We ran GGA-PBEsol on tetragonal Al2CuAg3 (P4mm) (remark: without LO-TO splitting) and found that its top zone-centre optical mode is 264 1/cm.
When monoclinic Co3Si3Ge (Cm) is calculated with SG4, the mean density of states in a window of roughly ±0.4 eV centred on EF is 0.757 states/eV per atom.
We ran GGA-PBEsol on Sb at the Se position (Sb_Se) (3-fold site) in rhombohedral MnTi4Se8 (R-3m) (1 in 16) and found that its mean density of states in a window of roughly ±0.4 eV centred on EF is 0.558 states/eV per atom, its DOS spin polarization near EF is -0.84 %, its net spin magnetisation per cell is 8.781 Bohr magnetons and its largest single-site spin moment (m_max) is 4.022 Bohr magnetons.
When a (10-10) thin film of InPdPtLa (about 8 Å thick, with Lu for the outermost La) is calculated with GGA-PBEsol, the mean density of states in a window of roughly ±0.2 eV centred on EF is 0.588 states/eV per atom.
When a neutral P-on-Si antisite (site 1 of 2) in PdSi3P4 (I-42m) (32-atom cell) is calculated with HSE06, the computed widest band gap in the vicinity of the Fermi level is 0.790 eV and the computed electronic gap between occupied and empty levels is 0.000 eV.
When As at the O position (As_O) (3-fold site) in m-hafnia (1 in 16) is calculated with LDA, the computed electronic gap between occupied and empty levels is 0.271 eV.
We ran PET-OMat-S (machine-learned potential) on Sn at the In position (Sn_In) in tetragonal GaInPd2 (P4/mmm) (1 in 8) and found that its substitutional energy is 0.18 eV.
We ran rVV10 on P at the S position (P_S) (next to 3 Sn) in monoclinic SnHfS2Se2 (C2/m) (1 in 8) (remark: doubtful: it relaxed to a cell whose proportions differ from the given one's by over 8%) and found that its substitutional energy is 2.01 eV.
We ran PET-OMat-S (machine-learned potential) on tetragonal GaIr2YSi (P4/nmm) and found that its wavenumber of the lowest-lying optical phonon at the Brillouin zone centre (negative if imaginary) is 53.34 1/cm.
We ran HSE06 on Si at the Ge position (Si_Ge) in tetragonal Al2AuBaGe (I4mm) (1 in 5) and found that its mean density of states in a window of roughly ±0.4 eV centred on EF is 0.261 states/eV per atom.
When the (100) face of tetragonal FeUAs2 (P4/nmm) (3.9 Å film) is calculated with GGA-PBEsol (remark: doubtful), the nearest-neighbor distance averaged over all atoms is 2.460 Å, the slab thickness between the outermost nuclei is 3.224 Å and the minimum interatomic distance is 2.304 Å.
When the (110) surface of ScRuNiZn (F-43m) (6.4 Å film) is calculated with HISS, the E_vac − EF is 4.18 eV.
When Pb at the Sn position (Pb_Sn) in tetragonal SnAlGa5 (P4/mmm) (1 in 4) is calculated with PET-MAD-S 1.6 (machine-learned potential) (remark: doubtful: it relaxed to a cell whose proportions differ from the given one's by over 8%), the substitutional energy is -0.13 eV.
We ran rMS-RPBEl on cubic InNbTi2 (Fm-3m) and found that its mean density of states in a window of roughly ±0.4 eV centred on EF is 0.932 states/eV per atom.
We ran PBEsol+DMFT on orthorhombic RuBeSi (Fmm2) and found that its largest persistent d-electron local moment in the paramagnet is 0.000 Bohr magnetons and its largest instantaneous d-shell magnetic moment is 1.358 Bohr magnetons.
We ran r²SCAN on the (11-20) face of rhombohedral OsCoF6 (R-3) (7.8 Å film) and found that its largest single-site spin moment (m_max) is 2.722 Bohr magnetons.
We ran GGA-PBEsol on a neutral As-on-Bi antisite defect (As_Bi) in tetragonal BiPd5As (P4/mmm) (28-atom cell) and found that its mean density of states in a window of roughly ±0.4 eV centred on EF is 0.534 states/eV per atom.
We ran HSE06 on tetragonal Cr8V (I4/mmm) and found that its computed band gap is 0.00 eV.
We ran HSE06 on Ca at the Sr position (Ca_Sr) in double perovskite MoCoSr2O6 (I4/m) (1 in 6) (remark: not the ground state) and found that its substitutional energy is 0.28 eV.
When monoclinic Pd2Sc2Ge (C2/c) is calculated with PET-OMat-S (machine-learned potential), the heat of formation is -0.88 eV atom⁻¹.
When a neutral Sb vacancy (V_Sb) in cubic LuBa2SbO6 (Fm-3m) (40-atom cell, from the pure elements) is calculated with SCAN+rVV10 (remark: doubtful: it includes the strain energy of another functional's geometry), the defect formation energy is 13.85 eV.
When the (101) face of tetragonal Ru3NbTi2 (P4/mmm) (8.7 Å film) is calculated with GGA-PBEsol, the E_vac − EF is 3.93 eV.
We ran GGA-PBEsol on monoclinic Au10VNb (C2/m) (remark: not the ground state) and found that its mean density of states in a window of roughly ±0.4 eV centred on EF is 0.741 states/eV per atom, its DOS spin polarization near EF is 18.11 %, its G_Hill is 35.24 GPa, its isotropic Young's modulus in the Voigt–Reuss–Hill (VRH) scheme is 98.96 GPa, its largest normal-mode wavenumber at the simulation cell's Brillouin-zone center is 188.0 1/cm and its largest single-site spin moment (m_max) is 2.293 Bohr magnetons.
When Ru substituting for Ni in BaNiO3 (P63mc) (1 in 6) is calculated with GGA-PBEsol, the net spin magnetisation per cell is 2 Bohr magnetons and the largest single-site spin moment (m_max) is 1.128 Bohr magnetons.
When a neutral Zn vacancy (V_Zn) (site 1 of 3) in tetragonal Zn4Au3RhLa2 (P-4m2) (30-atom cell, from the pure elements) is calculated with MACE-MPA-0 (machine-learned potential) (remark: doubtful: it relaxed to a cell whose proportions differ from the given one's by over 8%), the defect formation energy is 0.82 eV.
We ran vdW-DF-cx on tetragonal Zn2Ag4Ca (I4/mmm) and found that its computed band gap is 0.00 eV.
We ran PBEsol+DMFT on monoclinic Ni3PdTiZr2P4 (Pm) and found that its computed band gap is 0.00 eV.
We ran HISS on a neutral Cu vacancy (V_Cu) in tetragonal CuY2Ca (P4/mmm) (32-atom cell) and found that its mean density of states in a window of roughly ±0.4 eV centred on EF is 0.729 states/eV per atom.
We ran mBEEF on Mo substituting for V (15-fold site) in V6Cr7 (R-3m) (1 in 24) (remark: doubtful: it includes the strain energy of another functional's geometry) and found that its substitutional energy is -0.06 eV.
We ran r²SCAN on InMnVF6 (P312) and found that its heat of formation is -2.77 eV atom⁻¹.
When a neutral P vacancy (V_P) (next to 4 In) in orthorhombic AlIn4P2As3 (Imm2) (30-atom cell, from the pure elements) is calculated with GGA-PBEsol, the defect formation energy is 2.47 eV.
We ran GGA-PBEsol on orthorhombic CrHfSi (Pnma) and found that its average volume per atom is 14.7 Å³/atom.